BaGa2PbZn [#44] by DFT-r2SCAN -> mass per unit volume 7.266 g/cc, ⟨d_NN⟩ 2.847 Å, lattice parameter along the a axis 4.746 Å, cell length b 4.769 Å, c 11.09 Å, mean distance between the lead site and the 4 closest atoms 2.817 Å
Pd3Rh5W [#44] by DFT-r2SCAN -> mass per unit volume 13.20 g/cc, ⟨d_NN⟩ 2.668 Å, lattice parameter along the a axis 3.832 Å, cell length b 8.188 Å, c 8.161 Å, mean distance between the tungsten site and the 12 closest atoms 2.692 Å
Al4CaGe2Ni [#166] by DFT-r2SCAN -> mass per unit volume 3.867 g/cc, ⟨d_NN⟩ 2.533 Å, lattice parameter along the a axis 4.081 Å, c 31.43 Å, mean distance between the nickel site and the 8 closest atoms 2.455 Å
BaYLiS3 [P21/m] by DFT-HSE06 -> mass per unit volume 3.703 g/cc, ⟨d_NN⟩ 2.636 Å, lattice parameter along the a axis 8.525 Å, cell length b 4.061 Å, c 8.833 Å, conventional-cell β 105.0 °